DFT results

Ga1 In1 O4 Zn1 [R3m], Au at an interstitial site (Au_i), in the growth that favours it most, with chemical potentials relative to the elements of 0 eV for Au
functional: r2SCAN with HSE06 band edges
remark: a lower state may be missing; not checked against measurements
formation energy in the +2 charge state with the Fermi level at the valence band maximum: 0.96 eV
formation energy in the +1 charge state with the Fermi level at the valence band maximum: 1.51 eV
E_form (EF at midgap): 3.03 eV

zinc-blende Ge0.5Si0.5, Re replacing Ge (Re_Ge), in the growth that favours it most, with chemical potentials relative to the elements of -1.16 eV for Re and 0 eV for Ge
functional: r2SCAN with HSE06 band edges
remark: not checked against measurements
formation energy in the -1 charge state with the Fermi level at the valence band maximum: 3.95 eV
formation energy in the -2 charge state with the Fermi level at the valence band maximum: 5.37 eV
formation energy in the -3 charge state with the Fermi level at the valence band maximum: 6.97 eV
E_form (EF at midgap): 3.41 eV

wurtzite InN [P63mc], Al at an interstitial site (Al_i), with chemical potentials relative to the elements of -3.06 eV for Al
functional: r2SCAN with HSE06 band edges + a hydrogenic model with r2SCAN's band mass
remark: an unsure finite-size correction; a lower state may be missing; not checked against measurements
formation energy in the +2 charge state with the Fermi level at the valence band maximum: 1.26 eV
formation energy in the +1 charge state with the Fermi level at the valence band maximum: 1.92 eV
formation energy in the 0 charge state with the Fermi level at the valence band maximum: 2.59 eV

hexagonal GaN, Re replacing Ga (Re_Ga), in the growth that favours it most, with chemical potentials relative to the elements of 0 eV for Re and -0.27 eV for Ga
functional: r2SCAN with HSE06 band edges
remark: not checked against measurements
formation energy in the +2 charge state with the Fermi level at the valence band maximum: -0.13 eV
formation energy in the +1 charge state with the Fermi level at the valence band maximum: 1.98 eV
formation energy in the 0 charge state with the Fermi level at the valence band maximum: 4.87 eV
E_form (EF at midgap): 3.09 eV

zinc-blende InAs [F-43m], O on As's site, in the growth that favours it most, with chemical potentials relative to the elements of -3.19 eV for O and -0.72 eV for As
functional: r2SCAN+rVV10 with HSE06 band edges
remark: not checked against measurements
formation energy in the +1 charge state with the Fermi level at the valence band maximum: 1.33 eV
formation energy in the -1 charge state with the Fermi level at the valence band maximum: 2.70 eV
E_form (EF at midgap): 1.55 eV

rutile TiO2, C replacing O (C_O), in the growth that favours it most, with chemical potentials relative to the elements of 0 eV for C and -3.71 eV for O
functional: r2SCAN with HSE06 band edges
remark: an unsure finite-size correction; not checked against measurements
formation energy in the +6 charge state with the Fermi level at the valence band maximum: -12.78 eV
E_form (EF at midgap): -2.64 eV

α-AlF3 [R-3c], interstitial Ru, in the growth that favours it most, with chemical potentials relative to the elements of 0 eV for Ru
functional: r2SCAN with HSE06 band edges
remark: a lower state may be missing; an unsure finite-size correction; the guest may have taken a host atom's site; not checked against measurements
formation energy in the +4 charge state with the Fermi level at the valence band maximum: -7.97 eV
formation energy in the +3 charge state with the Fermi level at the valence band maximum: -7.10 eV

2H-MoSe2 [P63/mmc], Cu at an interstitial site (Cu_i), in the growth that favours it most, with chemical potentials relative to the elements of 0 eV for Cu
functional: r2SCAN+rVV10 with HSE06 band edges
remark: a lower state may be missing; not checked against measurements
formation energy in the +1 charge state with the Fermi level at the valence band maximum: 0.46 eV
formation energy in the -1 charge state with the Fermi level at the valence band maximum: 3.36 eV
E_form (EF at midgap): 1.15 eV

alpha-Al2O3 [R-3c], Ga replacing Al (Ga_Al), in the growth that favours it most, with chemical potentials relative to the elements of -3.57 eV for Ga and -6.62 eV for Al
functional: r2SCAN with HSE06 band edges
remark: not checked against measurements
formation energy in the 0 charge state with the Fermi level at the valence band maximum: 0.17 eV
formation energy in the -1 charge state with the Fermi level at the valence band maximum: 8.01 eV
formation energy in the -2 charge state with the Fermi level at the valence band maximum: 15.35 eV
E_form (EF at midgap): 0.17 eV

InAl7N8 [Cm], Au on Al's site, an ordered alloy, on the 4b site with 4 N neighbours at a mean 1.90 Å, with chemical potentials relative to the elements of -0.94 eV for Au and -3.06 eV for Al
functional: r2SCAN with HSE06 band edges
remark: not checked against measurements
formation energy in the +2 charge state with the Fermi level at the valence band maximum: 4.68 eV
formation energy in the -1 charge state with the Fermi level at the valence band maximum: 7.95 eV
formation energy in the -2 charge state with the Fermi level at the valence band maximum: 10.83 eV
E_form (EF at midgap): 5.68 eV

t-HfO2, Mo at an interstitial site (Mo_i), in the growth that favours it most, with chemical potentials relative to the elements of 0 eV for Mo
functional: r2SCAN with HSE06 band edges
remark: a lower state may be missing; an unsure finite-size correction; not checked against measurements
formation energy in the +4 charge state with the Fermi level at the valence band maximum: -8.41 eV
formation energy in the +3 charge state with the Fermi level at the valence band maximum: -5.73 eV

beta-Si3N4 [P63/m], Ga replacing Si (Ga_Si), in the growth that favours it most, with chemical potentials relative to the elements of -0.27 eV for Ga and -1.6 eV for Si
functional: r2SCAN with HSE06 band edges
remark: not checked against measurements
formation energy in the 0 charge state with the Fermi level at the valence band maximum: 2.31 eV
formation energy in the -1 charge state with the Fermi level at the valence band maximum: 3.22 eV
E_form (EF at midgap): 0.33 eV

h-BN [P63/mmc], Re on B's site, in the growth that favours it most, with chemical potentials relative to the elements of 0 eV for Re and -1.77 eV for B
functional: r2SCAN+rVV10 with HSE06 band edges
remark: not converged with the cell's size; not checked against measurements
formation energy in the +1 charge state with the Fermi level at the valence band maximum: 4.24 eV
formation energy in the 0 charge state with the Fermi level at the valence band maximum: 6.52 eV
formation energy in the -1 charge state with the Fermi level at the valence band maximum: 10.50 eV
formation energy in the -2 charge state with the Fermi level at the valence band maximum: 15.61 eV
E_form (EF at midgap): 6.52 eV

rhombohedral MoS2, Sn replacing Mo (Sn_Mo), in the growth that favours it most, with chemical potentials relative to the elements of -0.52 eV for Sn and -1.93 eV for Mo
functional: r2SCAN+rVV10 with HSE06 band edges
remark: the defect may not keep this charge in a larger cell; not checked against measurements
formation energy in the +2 charge state with the Fermi level at the valence band maximum: 4.93 eV

Mg1 O1 [Fm-3m], B replacing O (B_O), with the pure elements as reservoirs
functional: HSE06
remark: an unsure finite-size correction; not checked against measurements
formation energy in the +5 charge state with the Fermi level at the valence band maximum: -2.19 eV

2H-WS2 [P63/mmc], Y replacing W (Y_W), in the growth that favours it most, with chemical potentials relative to the elements of -5.95 eV for Y and -2.58 eV for W
functional: r2SCAN+rVV10 with HSE06 band edges
remark: not checked against measurements
formation energy in the 0 charge state with the Fermi level at the valence band maximum: 3.99 eV
formation energy in the -1 charge state with the Fermi level at the valence band maximum: 4.13 eV
formation energy in the -2 charge state with the Fermi level at the valence band maximum: 5.11 eV
formation energy in the -3 charge state with the Fermi level at the valence band maximum: 6.65 eV
E_form (EF at midgap): 3.34 eV

Al7 B1 N8 [Cm], W replacing Al (W_Al), an ordered alloy, on the 4b site with 4 N neighbours at a mean 1.90 Å, in the growth that favours it most, with chemical potentials relative to the elements of 0 eV for W and -2.23 eV for Al
functional: r2SCAN with HSE06 band edges
remark: the host itself is unstable; the chemical potentials are unsure; an unsure finite-size correction; not checked against measurements
formation energy in the +3 charge state with the Fermi level at the valence band maximum: -4.92 eV
formation energy in the -3 charge state with the Fermi level at the valence band maximum: 17.54 eV

zinc-blende SiC, Zn at an interstitial site (Zn_i), in the growth that favours it most, with chemical potentials relative to the elements of 0 eV for Zn
functional: r2SCAN with HSE06 band edges + a hydrogenic model with r2SCAN's band mass
remark: a lower state may be missing; not checked against measurements
formation energy in the +1 charge state with the Fermi level at the valence band maximum: 5.21 eV
formation energy in the 0 charge state with the Fermi level at the valence band maximum: 7.39 eV

rutile SnO2, Ti replacing Sn (Ti_Sn), in the growth that favours it most, with chemical potentials relative to the elements of -4.39 eV for Ti and 0 eV for Sn
functional: r2SCAN with HSE06 band edges + a polaron self-interaction correction
remark: not checked against measurements
formation energy in the +1 charge state with the Fermi level at the valence band maximum: 0.03 eV

cubic diamond (C), substitutional Ni atom (Ni_C), in the growth that favours it most, with chemical potentials relative to the elements of 0 eV for Ni and 0.12 eV for C
functional: r2SCAN with HSE06 band edges
remark: an unsure finite-size correction; not checked against measurements
formation energy in the +2 charge state with the Fermi level at the valence band maximum: 5.50 eV

zinc-blende GaSb [F-43m], C replacing Sb (C_Sb), in the growth that favours it most, with chemical potentials relative to the elements of 0 eV for C and -0.42 eV for Sb
functional: r2SCAN+rVV10 with HSE06 band edges + a hydrogenic model with r2SCAN's band mass
remark: an unsure finite-size correction; not checked against measurements
formation energy in the 0 charge state with the Fermi level at the valence band maximum: 2.50 eV

ordered Sc0.125Al0.875N [Cm], Na at an interstitial site (Na_i), an ordered alloy, in the growth that favours it most, with chemical potentials relative to the elements of 0 eV for Na
functional: r2SCAN with HSE06 band edges
remark: a lower state may be missing; not checked against measurements
formation energy in the +1 charge state with the Fermi level at the valence band maximum: 0.67 eV
formation energy in the -1 charge state with the Fermi level at the valence band maximum: 11.19 eV
formation energy in the -2 charge state with the Fermi level at the valence band maximum: 16.58 eV
E_form (EF at midgap): 3.35 eV

wurtzite AlN [P63mc], Pt replacing Al (Pt_Al), in the growth that favours it most, with chemical potentials relative to the elements of -0.25 eV for Pt and -2.23 eV for Al
functional: r2SCAN with HSE06 band edges
remark: not checked against measurements
formation energy in the +2 charge state with the Fermi level at the valence band maximum: 3.19 eV
formation energy in the +1 charge state with the Fermi level at the valence band maximum: 4.04 eV
formation energy in the 0 charge state with the Fermi level at the valence band maximum: 5.85 eV
formation energy in the -1 charge state with the Fermi level at the valence band maximum: 8.87 eV
formation energy in the -2 charge state with the Fermi level at the valence band maximum: 12.59 eV
E_form (EF at midgap): 5.85 eV

wurtzite CdSe, Zn at an interstitial site (Zn_i), in the growth that favours it most, with chemical potentials relative to the elements of -0.2 eV for Zn
functional: r2SCAN+rVV10 with HSE06 band edges
remark: a lower state may be missing; the guest may have taken a host atom's site; not checked against measurements
formation energy in the +2 charge state with the Fermi level at the valence band maximum: -1.06 eV
E_form (EF at midgap): 0.53 eV